crystal & symmetry & case & method & surface energy [J/m²] \\
\hline
Au$_{2}$SnSb$_{2}$ & R-3m, no. 166 & (10-11) face, 10.6 Å slab & r2SCAN+D3(BJ) & 0.9 \\